- ZnBeSi2N4 (I-4, no. 82), temperature: 300, mass of: Zn, mass: 27.0: Boltzmann equation in r²SCAN, with Zn's mass set to 27 orientation-averaged phonon thermal conductivity at 300 K from the Boltzmann transport equation using r²SCAN and a modified mass for one element 78.96 W/m·K, largest principal value of the r2SCAN BTE lattice thermal conductivity tensor at 300 K with the mass of one element artificially altered 90.41 W/m·K, κ_lat along the lowest-conductivity axis (T = 300 K, BTE, r²SCAN, mass of one atomic species changed) 73.24 W/m·K, ratio of κph along the most conductive direction to that along the least conductive at 300 K with one element assigned a different mass (Boltzmann transport, r²SCAN meta-GGA) 1.23, mean phonon thermal conductivity of the isotopically pure crystal at 300 K from the Boltzmann transport equation in r2SCAN, with the mass of one element altered 82.56 W/m·K, mean fractional linewidth ⟨Γ/ω⟩ at T = 300 K from the phonon BTE (r2SCAN, one element assigned a different mass) 0.34 %
- Ba4Bi3 (I-43d, no. 220), (100) surface plane: r²SCAN+rVV10 E_vac − E_VBM 2.57 eV
- SnSiO3 (R-3): strained cells' levels (r²SCAN, without spin-orbit coupling) CBM deformation potential E_def 4.7 eV
- GeSiO4 (P3121), temperature: 300: DFT (r2SCAN) r2SCAN BTE lattice thermal conductivity along c at 300 K 9.23 W/m·K
- Pr2NdSi4 (Immm): rev-vdW-DF2 formation enthalpy -0.73 eV per atom
- Ca4Al2Si2O11 (C2, no. 5): Boltzmann equation in the hybrid HSE06 relative coherence contribution to the lattice thermal conductivity at 300 K (BTE, HSE06) 27.01 %, HSE06 Boltzmann-transport lattice thermal conductivity anisotropy (highest/lowest direction) at 300 K 1.23, phonon thermal conductivity κph in the direction where it is lowest, from the Boltzmann equation with HSE06 at 300 K 3.04 W/m·K, HSE06 average phonon linewidth-to-frequency ratio at 300 K 3.0 %, average κL at 300 K (HSE06, BTE) 3.35 W/m·K
- Cu4BiP10 (R3m): DFT (r2SCAN) density ρ 4.66 g cm⁻³, energy above the lowest-energy combination of other phases 23 meV per atom, E_coh per atom 3.58 eV per atom, density of states at the Fermi level 0.20 per eV per atom
- Heusler-type trimanganese silicide: DFT (r2SCAN) density ρ 7.11 g cm⁻³, energy above the lowest-energy combination of other phases 81 meV per atom, E_coh per atom 3.79 eV per atom, density of states at the Fermi level 0.53 per eV per atom; vs measured: density 6.6 g/cm³ (cubic)